Relaxed structures from a DFT study of interstitial Si near the interface of HfO2/SiO2 on Si(001)

They can include metastable forms and reference structures, such as a clean host or a free molecule. Learned potentials proposed many of the starting structures, and made any amorphous part.

A periodic cell (H4Hf33O130Si123, charge -1, net moment 1 μB), relaxed in r2SCAN:
290
Lattice="10.8885 0 0 0 10.8885 0 1.0762 -0.3654 37.9438" pbc="T T T"
O 2.871 2.727 0.101
O 8.338 8.104 0.16
Si 4.047 3.854 0.281
Si 9.476 9.265 0.262
Si 1.611 1.733 0.413
Si 2.022 7.05 0.375
Si 4.122 9.382 0.413
Si 7.219 6.971 0.494
Si 7.527 1.798 0.569
Si 9.197 3.573 0.603
Si 0.26 8.148 1.536
Si 2.845 0.05 1.603
Si 5.69 2.783 1.644
Si 8.501 0.017 1.708
Si 3.046 5.462 1.713
Si 5.653 8.194 1.738
Si 0.123 2.763 1.846
Si 8.325 5.384 1.789
Si 4.288 1.379 2.968
Si 9.803 6.793 2.991
Si 1.548 9.533 2.992
Si 7.055 9.571 3.044
Si 1.58 4.157 3.067
Si 4.362 6.803 3.124
Si 9.805 1.291 3.188
Si 6.942 4.105 3.153
Si 5.649 0.028 4.371
Si 2.948 2.738 4.365
Si 8.367 2.705 4.419
Si 0.234 5.491 4.43
Si 2.931 8.191 4.37
Si 8.426 8.165 4.359
Si 5.663 5.469 4.525
Si 0.279 10.836 4.483
Si 4.304 9.542 5.75
Si 1.629 1.372 5.779
Si 7.004 1.364 5.768
Si 4.271 4.079 5.792
Si 9.751 4.088 5.76
Si 1.591 6.847 5.769
Si 7.08 6.837 5.795
Si 9.758 9.495 5.785
Si 2.974 0.017 7.141
Si 8.383 -0.004 7.091
Si 0.234 2.728 7.11
Si 5.66 2.728 7.117
Si 8.415 5.447 7.142
Si 2.931 5.473 7.114
Si 0.229 8.157 7.145
Si 5.682 8.192 7.117
Si 4.338 1.38 8.505
Si 9.737 1.361 8.455
Si 1.582 4.116 8.472
Si 7.021 4.081 8.478
Si 4.316 6.81 8.472
Si 9.766 6.806 8.518
Si 1.594 9.527 8.481
Si 7.05 9.546 8.484
Si 5.718 0.024 9.843
Si 11.078 -0.021 9.799
Si 8.37 2.708 9.824
Si 2.978 2.787 9.806
Si 5.671 5.447 9.834
Si 2.976 8.18 9.83
Si 11.118 5.442 9.861
Si 8.39 8.175 9.85
Si 1.585 1.381 11.041
Si 4.342 4.104 11.246
Si 9.703 4.083 11.173
Si 1.609 6.821 11.192
Si 7.015 6.811 11.2
Si 4.381 9.532 11.174
Si 9.729 9.536 11.239
Si 7.052 1.36 11.262
Si 2.992 0.088 12.363
Si 11.085 2.653 12.395
Si 11.132 8.174 12.548
Si 5.704 2.733 12.628
Si 2.99 5.515 12.573
Si 8.36 5.455 12.552
Si 5.708 8.18 12.6
Si 8.357 -0.041 12.664
Si 1.552 4.038 13.675
Si 1.693 9.613 13.712
Si 4.303 1.314 13.895
Si 9.812 1.325 13.896
Si 9.758 6.812 13.905
Si 7.036 4.115 14.019
Si 4.279 6.921 14.017
Si 7.033 9.479 14.125
Si 2.649 2.518 15.027
Si 10.963 5.175 15.039
Si 0.587 0.192 15.13
Si 8.761 2.959 15.168
Si 3.313 8.785 15.174
Si 5.123 10.404 15.2
Si 5.872 5.774 15.289
Si 8.268 7.844 15.43
O 1.595 1.397 15.595
O 9.875 4.078 15.667
O 7.087 6.765 15.753
H 0.874 5.796 16.12
O 3.086 3.334 16.373
O 8.237 2.174 16.516
O 11.224 10.263 16.543
H 5.389 -0.056 16.605
O 5.129 5.445 16.714
O 2.528 8.681 16.653
O 8.942 8.095 16.926
Si 1.314 9.37 17.495
O 6.526 3.584 17.823
Si 2.629 3.378 17.919
Si 7.901 2.744 17.988
O 10.088 5.918 17.957
O 1.11 3.973 18.078
Si 5.344 4.651 18.09
Si 9.831 7.506 18.154
O 11.262 8.255 18.192
O 2.724 1.893 18.537
O 9.26 3.498 18.496
O 3.869 4.189 18.613
Si 10.545 4.508 18.624
O 1.977 10.265 18.683
O 7.474 1.596 19.019
O 5.959 5.541 19.303
Si 2.1 0.773 19.495
O 9.08 7.722 19.606
Si 3.988 7.914 19.646
O 0.616 1.328 19.887
O 6.75 10.154 20.019
O 10.743 4.759 20.205
Si 7.581 0.617 20.283
O 9.175 0.335 20.462
O 2.956 0.566 20.849
Si 6.358 5.185 20.831
Si 10.455 1.077 21.061
O 7.819 4.573 21.137
Si 9.219 7.99 21.196
Hf 5.939 8.844 21.218
O 5.258 4.134 21.442
O 3.918 8.116 21.465
O 6.273 6.641 21.55
O 10.329 9.008 21.618
O 7.09 1.251 21.685
O 3.153 5.683 21.7
Hf 9.739 4.491 21.813
O 10.081 2.443 21.927
O 7.836 8.491 21.958
O 9.38 6.592 22.088
O 2.845 3.091 22.187
Si 3.868 4.322 22.208
O 1.422 7.624 22.212
O 11.12 0.309 22.33
Si 2.9 7.138 22.342
O 5.199 10.306 22.577
Hf 3.169 0.976 22.766
O 11.299 4.796 23.153
Hf 0.661 9.248 23.152
Hf 7.576 6.661 23.271
O 2.586 9.896 23.297
Hf 6.55 0.842 23.53
O 4.881 1.959 23.603
O 1.63 1.773 23.792
O 6.471 5.027 23.819
O 3.837 4.585 23.863
O 8.861 4.869 23.94
Hf 10.45 1.549 23.954
O 8.413 1.974 24.018
O 3.381 7.264 23.957
O 5.86 7.651 24.012
Hf 1.846 3.799 24.181
Hf 4.448 9.243 24.235
Hf 10.426 6.046 24.707
O 11.445 7.853 24.706
O 10.622 10.601 24.728
O 8.706 7.461 24.764
O 6.264 10.136 24.873
Hf 7.513 3.614 24.989
Hf 5.042 5.941 24.959
O 3.747 0.294 25.1
O 11.002 3.065 25.265
O 1.376 5.49 25.45
O 6.572 1.667 25.54
Hf 4.539 2.216 25.724
O 2.715 3.017 25.927
O 5.593 4.019 25.925
Hf 2.135 7.313 26.033
O 3.704 8.752 26.09
O 6.677 6.301 26.318
O 3.748 6.026 26.484
O 8.607 9.775 26.523
O 9.783 6.01 26.586
Hf 6.835 -0.22 26.753
Hf 8.296 7.59 26.758
Hf 10.523 10.424 26.794
O 1.459 0.776 26.855
O 7.994 3.765 26.889
O 1.282 9.131 26.895
O 9.925 1.454 27.045
Hf 3.019 10.478 26.951
Hf 0.938 2.716 27.17
O 4.692 0.915 27.368
O 6.48 8.849 27.552
Hf 6.506 4.925 27.87
O 9.972 7.95 28.013
O 1.932 6.9 28.071
O 7.269 1.145 28.192
O 10.386 3.928 28.193
O 2.23 3.803 28.326
Hf 8.874 2.512 28.376
O 4.897 3.692 28.447
Hf 3.385 5.472 28.489
O 8.019 6.181 28.528
Hf 9.951 5.868 28.74
O 5.22 6.407 28.834
O 2.766 9.73 28.902
O 10.61 10.34 28.875
Hf 11.71 8.52 28.991
Hf 5.594 1.895 29.2
O 0.92 1.875 29.343
O 7.291 3.482 29.394
Hf 5.762 8.342 29.383
O 5.418 10.51 29.67
O 3.723 1.524 29.893
O 11.06 6.939 30.11
Hf 2.349 2.982 30.205
O 9.274 1.895 30.267
O 2.913 5.121 30.376
O 7.375 8.207 30.364
Hf 3.624 10.385 30.543
Hf 10.891 0.498 30.589
O 9.53 4.677 30.732
O 4.414 8.489 30.892
O 0.886 9.369 30.894
O 5.838 2.525 31.23
Hf 7.919 3.258 31.393
O 1.933 0.865 31.602
O 1.045 3.701 31.646
Si 7.702 8.41 31.936
Si 10.565 4.514 31.954
O 3.49 3.387 32.073
O 7.066 4.941 32.07
O 2.39 7.221 32.25
O 9.162 7.847 32.196
Hf 11.153 7.876 32.154
O 9.869 0.111 32.275
O 7.456 9.96 32.301
Si 4.823 2.607 32.511
Hf 2.506 5.194 32.463
O 7.791 1.714 32.61
O 11.227 5.822 32.62
O 3.196 9.843 32.697
O 6.494 7.599 32.756
Si 8.394 0.258 32.92
O 4.251 1.114 32.853
O 4.719 5.951 32.941
Si 2.732 0.482 32.993
Hf 4.049 7.957 32.963
O 9.747 3.6 33.054
Si 6.369 5.945 33.096
O 5.436 3.315 33.842
O 11.181 8.733 33.931
O 1.915 0.784 34.312
O 2.435 5.211 34.417
O 8.244 0.075 34.539
O 7.179 5.842 34.505
Si 9.972 3.444 34.724
O 3.404 7.626 34.81
O 11.5 2.888 35.05
O 8.773 2.515 35.236
O 9.247 7.472 35.228
O 3.478 2.546 35.304
O 9.629 4.921 35.266
Si 1.948 1.963 35.444
Si 5.106 2.803 35.379
Si 2.433 6.46 35.447
Si 10.742 8.147 35.368
O 6.188 1.57 35.514
Si 8.477 6.066 35.477
Si 7.802 1.247 35.565
O 11.81 6.981 35.709
O 5.439 3.815 36.609
O 10.809 9.229 36.6
O 1.864 1.273 36.902
O 2.862 5.897 36.904
O 7.861 5.996 36.972
O 8.161 0.789 37.056
H 5.847 9.587 37.143
H 10.745 3.626 37.208
O 4.12 7.88 37.862

A periodic cell (H4Hf33O130Si123, charge +2), relaxed in r2SCAN:
290
Lattice="10.8885 0 0 0 10.8885 0 1.0762 -0.3654 37.9438" pbc="T T T"
O 2.871 2.72 0.089
O 8.333 8.094 0.146
Si 4.047 3.846 0.269
Si 9.469 9.256 0.251
Si 1.612 1.724 0.39
Si 2.014 7.039 0.372
Si 4.112 9.372 0.394
Si 7.526 1.785 0.545
Si 7.217 6.953 0.464
Si 9.195 3.564 0.577
Si 0.249 8.135 1.531
Si 2.838 0.038 1.59
Si 5.685 2.763 1.629
Si 8.489 0.005 1.697
Si 3.04 5.448 1.707
Si 5.645 8.176 1.712
Si 0.116 2.751 1.825
Si 8.321 5.37 1.771
Si 4.28 1.364 2.957
Si 9.791 6.779 2.982
Si 1.54 9.521 2.981
Si 7.04 9.554 3.027
Si 1.569 4.141 3.055
Si 6.938 4.088 3.135
Si 4.356 6.791 3.109
Si 9.795 1.282 3.171
Si 5.636 0.01 4.367
Si 2.937 2.722 4.363
Si 8.358 2.692 4.421
Si 0.222 5.474 4.426
Si 2.922 8.175 4.367
Si 8.41 8.151 4.354
Si 5.655 5.45 4.516
Si 0.264 10.824 4.476
Si 4.291 9.527 5.75
Si 6.989 1.348 5.766
Si 1.612 1.356 5.776
Si 4.261 4.067 5.788
Si 9.739 4.076 5.762
Si 1.577 6.832 5.767
Si 7.064 6.82 5.791
Si 9.742 9.485 5.78
Si 2.955 -0.001 7.15
Si 8.368 -0.017 7.101
Si 0.218 2.712 7.122
Si 5.645 2.714 7.128
Si 2.916 5.456 7.122
Si 5.665 8.174 7.126
Si 8.397 5.434 7.152
Si 0.211 8.145 7.151
Si 9.72 1.346 8.471
Si 4.315 1.365 8.513
Si 1.566 4.1 8.482
Si 7.008 4.065 8.494
Si 4.298 6.792 8.486
Si 9.748 6.793 8.526
Si 1.573 9.511 8.495
Si 7.031 9.533 8.491
Si 11.06 -0.035 9.827
Si 2.954 2.767 9.833
Si 5.696 0.011 9.856
Si 8.356 2.692 9.857
Si 5.651 5.425 9.857
Si 11.099 5.425 9.875
Si 2.95 8.157 9.856
Si 8.369 8.163 9.868
Si 1.558 1.37 11.081
Si 9.7 4.067 11.206
Si 1.581 6.791 11.219
Si 6.994 6.798 11.216
Si 4.354 9.524 11.185
Si 7.02 1.345 11.285
Si 4.319 4.083 11.272
Si 9.704 9.524 11.261
Si 2.974 0.075 12.398
Si 11.073 2.645 12.467
Si 8.343 5.444 12.576
Si 2.956 5.475 12.61
Si 5.675 8.164 12.615
Si 11.103 8.154 12.57
Si 8.326 -0.047 12.691
Si 5.671 2.709 12.671
Si 1.661 9.596 13.724
Si 1.559 4 13.777
Si 9.756 1.327 13.946
Si 9.74 6.792 13.94
Si 4.272 1.29 13.954
Si 7.014 4.108 14.037
Si 4.237 6.903 14.025
Si 6.991 9.47 14.137
Si 0.528 0.162 15.13
Si 10.952 5.167 15.089
Si 2.626 2.45 15.155
Si 8.723 2.979 15.233
Si 3.263 8.752 15.199
Si 5.085 10.365 15.244
Si 5.835 5.762 15.283
Si 8.211 7.83 15.424
O 1.55 1.324 15.679
O 9.861 4.075 15.722
O 7.023 6.769 15.8
H 0.867 5.797 16.165
O 11.11 10.166 16.498
O 8.156 2.277 16.611
O 3.099 3.15 16.562
H 5.354 -0.116 16.66
O 5.087 5.416 16.717
O 2.464 8.628 16.683
O 8.839 8.081 16.965
Si 1.223 9.333 17.462
O 10.053 5.884 17.91
Si 7.928 2.824 18.107
Si 2.66 3.336 18.096
O 6.613 3.778 18.082
Si 5.343 4.76 18.143
Si 9.793 7.458 18.106
O 1.152 3.972 18.215
O 11.195 8.231 18.231
O 9.339 3.478 18.61
O 1.851 10.292 18.612
O 3.912 4.215 18.71
Si 10.577 4.545 18.69
O 2.699 1.914 18.888
O 7.435 1.668 19.106
O 5.926 5.835 19.305
O 7.32 9.982 19.506
Si 2.255 0.565 19.622
O 8.963 7.635 19.59
Si 7.853 0.513 20.134
Hf 6.704 8.261 20.09
O 9.478 0.517 20.171
O 10.749 5.003 20.224
O 3.466 -0.008 20.602
O 1.128 0.921 20.726
Si 6.351 5.216 20.819
O 7.823 4.64 21.081
Si 4.562 9.735 21.101
Si 9.356 8.006 21.177
Si 10.497 1.089 21.272
O 5.226 4.182 21.369
O 10.454 9.074 21.424
O 6.301 6.697 21.506
O 7.256 0.747 21.617
O 10.165 2.597 21.74
O 3.25 5.819 21.655
O 7.854 8.535 21.697
Hf 9.774 4.524 21.818
O 3.953 8.414 21.972
O 9.424 6.687 22.14
O 2.87 3.104 22.226
Si 3.853 4.39 22.197
O 1.434 7.712 22.222
Si 2.891 7.202 22.405
O 4.931 10.582 22.54
O 10.431 0.305 22.691
Hf 3.172 1.112 23.13
O 11.31 4.881 23.164
Hf 11.465 9.324 23.191
Hf 7.561 6.713 23.261
O 2.413 10.084 23.302
Hf 6.569 0.891 23.488
O 5.002 2.099 23.621
O 6.46 5.092 23.72
O 1.416 1.83 23.779
O 3.795 4.669 23.832
O 8.849 4.914 23.909
O 8.381 2.045 23.951
O 3.321 7.227 24.036
O 5.864 7.639 24.071
Hf 4.475 9.153 24.075
Hf 1.802 3.851 24.22
Hf 10.354 1.487 24.436
Hf 10.413 6.065 24.734
O 11.43 7.854 24.674
O 6.189 10.167 24.712
O 8.696 7.47 24.754
Hf 7.487 3.664 24.909
O 10.766 10.471 24.917
Hf 5.025 5.944 24.961
O 3.649 0.548 25.071
O 11.015 3.219 25.387
O 1.385 5.537 25.48
O 6.586 1.634 25.578
O 5.619 4.086 25.817
O 2.758 3.047 25.899
O 3.672 8.867 25.915
Hf 4.633 2.293 26.026
Hf 2.136 7.364 25.984
O 6.709 6.239 26.293
O 8.485 9.73 26.387
O 3.766 6.1 26.512
O 9.804 6.052 26.629
O 9.817 1.371 26.74
Hf 6.713 10.621 26.69
O 8.022 3.727 26.812
Hf 8.249 7.593 26.756
O 1.419 0.821 26.881
O 1.284 9.121 26.895
Hf 10.385 10.237 26.88
Hf 2.943 10.492 26.908
Hf 1.038 2.756 27.228
O 4.766 0.623 27.36
O 6.432 8.766 27.526
Hf 6.523 4.822 27.811
O 9.941 8.172 27.902
O 5.095 3.187 28.022
O 1.919 6.962 28.077
O 7.349 0.967 28.171
O 10.39 3.871 28.175
Hf 8.878 2.403 28.264
O 2.392 3.818 28.316
Hf 3.305 5.604 28.507
O 8.012 6.148 28.507
Hf 9.926 5.795 28.738
O 5.241 6.236 28.83
O 2.759 9.732 28.852
O 10.638 10.432 28.909
Hf 11.699 8.552 28.998
Hf 5.7 1.667 29.256
O 0.986 1.93 29.326
O 7.341 3.406 29.319
Hf 5.782 8.242 29.38
O 5.467 10.426 29.73
O 3.773 1.467 29.85
O 11 6.957 30.029
O 9.32 1.887 30.182
Hf 2.44 2.968 30.223
O 7.4 8.158 30.345
O 2.97 5.098 30.382
Hf 3.617 10.323 30.518
Hf 10.938 0.554 30.613
O 9.574 4.661 30.688
O 4.366 8.392 30.805
O 0.925 9.366 30.89
O 5.861 2.533 31.188
Hf 7.961 3.256 31.341
O 2.004 0.864 31.581
O 1.086 3.68 31.623
Si 10.603 4.494 31.923
Si 7.729 8.386 31.918
O 7.087 4.93 32.013
O 3.528 3.361 32.077
O 9.188 7.823 32.181
Hf 11.176 7.873 32.166
O 9.901 0.129 32.262
O 2.406 7.203 32.251
O 7.498 9.943 32.251
O 7.811 1.697 32.529
Si 4.878 2.597 32.507
Hf 2.54 5.177 32.481
O 11.257 5.812 32.571
O 6.503 7.581 32.723
O 3.258 9.829 32.654
O 4.323 1.099 32.846
Si 8.411 0.25 32.888
O 4.738 5.925 32.917
Si 2.806 0.474 32.979
O 9.767 3.582 33.005
Hf 4.076 7.93 32.962
Si 6.394 5.919 33.063
O 5.482 3.318 33.83
O 11.191 8.737 33.919
O 1.967 0.761 34.285
O 2.445 5.196 34.419
O 8.239 0.073 34.498
O 7.212 5.818 34.461
Si 9.994 3.424 34.687
O 3.432 7.599 34.792
O 11.521 2.862 35.001
O 8.784 2.503 35.185
O 9.661 4.907 35.218
O 9.265 7.458 35.201
O 3.5 2.545 35.272
Si 1.974 1.949 35.415
Si 5.127 2.801 35.368
Si 8.504 6.046 35.446
Si 2.446 6.449 35.449
Si 10.75 8.144 35.361
Si 7.813 1.24 35.539
O 6.202 1.565 35.499
O 11.829 6.986 35.686
O 5.448 3.81 36.6
O 10.81 9.223 36.591
O 1.877 1.266 36.872
O 2.863 5.881 36.901
O 7.884 5.969 36.938
O 8.186 0.781 37.024
H 5.833 9.577 37.122
H 10.739 3.608 37.177
O 4.103 7.873 37.855

A periodic cell (H4Hf33O130Si123, charge +2), relaxed in r2SCAN:
290
Lattice="10.8885 0 0 0 10.8885 0 1.0762 -0.3654 37.9438" pbc="T T T"
O 2.875 2.735 0.095
O 8.346 8.106 0.164
Si 4.046 3.867 0.297
Si 9.474 9.277 0.275
Si 1.619 1.735 0.412
Si 2.028 7.064 0.403
Si 4.132 9.387 0.393
Si 7.226 6.976 0.506
Si 7.532 1.803 0.578
Si 9.205 3.582 0.59
Si 0.266 8.167 1.545
Si 2.863 0.057 1.59
Si 5.697 2.794 1.647
Si 8.508 0.029 1.72
Si 3.055 5.473 1.73
Si 5.661 8.21 1.732
Si 0.132 2.779 1.836
Si 8.346 5.392 1.787
Si 4.3 1.385 2.962
Si 9.816 6.803 2.991
Si 1.568 9.547 2.984
Si 7.061 9.581 3.043
Si 6.962 4.113 3.145
Si 1.587 4.165 3.066
Si 4.381 6.816 3.121
Si 9.822 1.307 3.18
Si 5.661 0.041 4.372
Si 2.962 2.747 4.362
Si 8.386 2.718 4.421
Si 0.249 5.504 4.432
Si 2.95 8.205 4.367
Si 8.438 8.177 4.358
Si 0.299 -0.035 4.473
Si 5.687 5.48 4.519
Si 4.321 9.554 5.747
Si 1.644 1.382 5.774
Si 7.02 1.377 5.761
Si 4.292 4.093 5.779
Si 9.768 4.103 5.758
Si 7.096 6.846 5.791
Si 1.61 6.863 5.763
Si 9.779 9.515 5.77
Si 2.989 0.028 7.141
Si 8.41 0.015 7.084
Si 0.253 2.742 7.109
Si 5.68 2.746 7.115
Si 2.958 5.492 7.106
Si 8.432 5.462 7.146
Si 0.249 8.18 7.139
Si 5.7 8.204 7.116
Si 1.607 4.135 8.45
Si 4.358 1.391 8.491
Si 9.756 1.379 8.457
Si 7.039 4.096 8.481
Si 4.34 6.821 8.475
Si 9.788 6.828 8.504
Si 1.615 9.538 8.485
Si 7.081 9.558 8.464
Si 5.75 0.034 9.817
Si 11.099 -0.005 9.804
Si 8.389 2.726 9.837
Si 3.006 2.813 9.789
Si 5.699 5.465 9.848
Si 11.148 5.465 9.836
Si 2.997 8.185 9.845
Si 8.412 8.192 9.846
Si 1.613 1.415 11.016
Si 4.36 4.12 11.244
Si 9.735 4.131 11.153
Si 1.624 6.816 11.198
Si 7.05 6.834 11.21
Si 4.436 9.539 11.152
Si 9.747 9.547 11.236
Si 7.058 1.363 11.253
Si 3.059 0.127 12.298
Si 11.116 2.707 12.367
Si 11.146 8.177 12.545
Si 5.718 2.743 12.623
Si 3.004 5.509 12.591
Si 8.417 5.5 12.572
Si 5.746 8.192 12.626
Si 8.358 -0.035 12.657
Si 1.758 9.637 13.589
Si 1.572 4.035 13.717
Si 9.807 1.387 13.814
Si 4.318 1.323 13.89
Si 7.077 4.126 13.979
Si 4.301 6.911 14.023
Si 9.796 6.854 13.979
Si 7.07 9.493 14.166
Si 0.566 0.193 14.931
Si 2.63 2.457 15.048
Si 10.993 5.189 15.082
Si 3.344 8.819 15.098
Si 8.785 2.988 15.159
Si 5.149 10.425 15.193
Si 5.91 5.741 15.263
Si 8.272 7.85 15.532
O 1.574 1.315 15.617
O 9.887 4.099 15.692
O 7.079 6.764 15.756
H 0.881 5.772 16.205
O 11.001 10.06 16.159
O 3.107 3.261 16.397
O 8.265 2.208 16.513
H 5.357 -0.044 16.613
O 2.514 8.767 16.562
O 5.248 5.267 16.687
O 8.816 8.008 17.114
Si 1.131 9.325 17.178
Si 2.729 3.364 17.945
Si 8.046 2.7 18.025
O 11.278 8.143 17.953
O 6.639 3.497 18.071
Si 5.474 4.612 18.12
O 10.088 5.872 18.137
O 1.206 3.926 18.165
Si 9.851 7.471 18.241
O 1.455 10.448 18.309
O 9.416 3.418 18.534
O 2.836 1.857 18.584
O 3.989 4.14 18.638
Si 10.645 4.466 18.715
O 7.811 1.474 19.027
Si 1.944 0.721 19.221
O 6.059 5.631 19.259
O 9.425 7.838 19.806
O 7.183 9.994 19.839
Si 2.343 6.557 19.883
O 0.806 1.527 20.094
Si 7.846 0.501 20.274
O 10.83 4.661 20.321
O 2.028 8.15 20.281
O 4.485 8.808 20.33
O 2.78 -0.021 20.476
O 9.429 0.218 20.651
Si 6.453 5.268 20.789
Si 3.057 9.231 20.875
O 7.873 4.576 21.136
Hf 6.312 8.789 21.066
Si 10.607 1.107 21.222
O 3.13 5.987 21.256
O 5.261 4.368 21.421
Si 9.546 8.027 21.422
O 2.879 3.304 21.482
O 6.481 6.75 21.496
O 7.163 1.079 21.627
Hf 9.751 4.504 21.899
Si 3.742 4.62 21.886
O 10.809 8.782 22.034
Hf 2.639 1.497 22.146
O 10.098 2.401 22.102
O 8.15 8.581 22.104
O 9.493 6.557 22.191
O 0.666 0.38 22.343
O 2.879 9.344 22.501
O 5.625 9.813 22.599
O 4.338 1.205 22.945
Hf 6.224 0.787 23.343
O 11.309 4.865 23.271
Hf 7.624 6.734 23.348
O 3.656 4.719 23.556
Hf 0.983 9.492 23.561
O 1.594 2.222 23.651
O 6.41 5.129 23.786
O 8.833 4.915 23.979
Hf 10.419 1.747 24.178
O 8.422 2.028 24.223
O 5.966 7.678 24.154
Hf 4.377 9.111 24.185
Hf 1.878 4.086 24.414
O 3.445 7.316 24.373
O 0.699 7.818 24.623
O 10.652 -0.176 24.753
O 5.925 2.176 24.829
Hf 10.391 6.109 24.799
O 8.783 7.499 24.834
O 2.619 10.159 24.813
Hf 7.405 3.675 24.921
Hf 5.023 6.044 24.983
O 5.926 10.39 25.005
O 10.999 3.177 25.439
O 1.315 5.577 25.679
O 2.719 3.009 25.975
O 5.573 4.271 26.004
Hf 2.263 7.38 26.07
Hf 4.566 2.576 26.311
O 6.703 6.331 26.365
O 3.975 8.762 26.404
O 8.472 9.781 26.521
O 3.716 5.919 26.579
O 9.748 6.003 26.672
Hf 8.284 7.583 26.832
O 1.367 0.8 26.881
O 7.875 3.674 26.864
O 1.148 9.074 26.917
Hf 2.872 10.379 26.915
Hf 6.553 10.431 26.897
Hf 10.39 10.426 26.857
O 9.855 1.459 27.018
O 4.595 0.693 27.118
Hf 0.893 2.699 27.324
O 6.552 8.639 27.683
Hf 6.489 4.91 27.876
O 7.146 1.116 28.02
O 9.873 7.946 28.128
O 4.996 3.289 28.204
O 1.995 7.024 28.2
O 10.296 3.886 28.259
Hf 8.779 2.476 28.353
O 2.264 3.79 28.387
Hf 3.25 5.562 28.575
O 7.961 6.118 28.602
Hf 9.886 5.828 28.835
O 5.174 6.239 28.926
O 2.595 9.787 28.92
O 10.518 10.366 28.894
Hf 11.617 8.519 29.045
Hf 5.667 1.733 29.372
O 0.894 1.884 29.388
O 7.235 3.424 29.436
Hf 5.729 8.173 29.463
O 5.396 10.437 29.564
O 3.742 1.483 29.876
O 11.051 6.886 30.144
O 9.192 1.832 30.236
Hf 2.353 2.938 30.297
O 2.956 5.019 30.454
O 7.328 8.115 30.451
Hf 3.557 10.342 30.516
Hf 10.836 0.494 30.628
O 9.51 4.655 30.773
O 4.341 8.459 30.869
O 11.666 9.362 30.932
O 5.804 2.512 31.283
Hf 7.908 3.264 31.445
O 1.95 0.853 31.583
O 1.02 3.673 31.684
Si 10.546 4.49 32.002
Si 7.675 8.376 32.012
O 7.022 4.939 32.084
O 3.446 3.313 32.168
Hf 11.125 7.844 32.217
O 9.852 0.146 32.325
O 2.367 7.184 32.275
O 9.134 7.804 32.256
O 7.455 9.944 32.3
Hf 2.491 5.161 32.54
O 7.748 1.695 32.615
Si 4.805 2.567 32.59
O 11.209 5.791 32.672
O 3.153 9.812 32.662
O 6.44 7.593 32.825
O 4.267 1.052 32.881
Si 8.365 0.25 32.956
Si 2.731 0.457 32.999
O 4.68 5.928 32.976
Hf 4.01 7.937 33.019
O 9.702 3.569 33.069
Si 6.333 5.923 33.143
O 5.441 3.297 33.884
O 11.168 8.723 33.961
O 1.904 0.771 34.304
O 2.411 5.193 34.475
O 7.165 5.812 34.529
O 8.193 0.057 34.561
Si 9.946 3.416 34.754
O 3.363 7.614 34.837
O 11.479 2.861 35.044
O 8.74 2.492 35.249
O 9.228 7.46 35.237
O 3.463 2.537 35.302
O 9.615 4.903 35.27
Si 1.935 1.945 35.45
Si 5.089 2.794 35.427
Si 10.716 8.142 35.403
Si 8.466 6.05 35.5
Si 2.399 6.448 35.503
Si 7.77 1.227 35.603
O 6.159 1.554 35.564
O 11.779 6.971 35.742
O 5.43 3.833 36.623
O 10.795 9.242 36.61
O 1.863 1.256 36.904
O 2.846 5.891 36.945
O 7.859 5.985 36.993
O 8.159 0.766 37.079
H 5.852 9.579 37.114
H 10.747 3.626 37.19
O 4.126 7.881 37.859
